DFT results

1. amorphous phase of In-Ga-Zn-O with 4:2:3 cation stoichiometry, O atom (bonded to 3 In and 1 Zn; 3.03 Å from the defect) at an O vacancy with one H 2.2 Å away (charge -1; as H on metal; the missing O was bonded to 2 In and 2 Ga; the metals nearest to the vacant site are In at 1.5 Å, Zn at 1.7 Å, In at 2.3 Å, Ga at 2.8 Å and Ga at 3.7 Å): DFT-r2SCAN (remark: not checked against measurements; a learned potential made the glass; metals trap two of the electrons, and in HSE06 such forms are almost never as stable as charge +1; without the cell's charged background, about 0.2 eV higher per unit of positive charge; with the core hole its sign may differ) ΔE_B(O 1s, initial state) with respect to the pristine-film O average -0.20 eV, ΔE_B(O 1s, initial state) with respect to the same site in the defect-free cell 0.14 eV